DFT results

1. K4Pt2TeSe3 in Cm: PBE0 (remark: doubtful: it includes the strain energy of another functional's geometry) energy of mixing from K2PtTe2 and K2PtSe2 in the Immm structure 11.25 meV/atom
2. PtK2TeSe in #12: MS2 (remark: doubtful: it includes the strain energy of another functional's geometry) energy of mixing from K2PtTe2 and K2PtSe2 in the Immm structure 15.80 meV/atom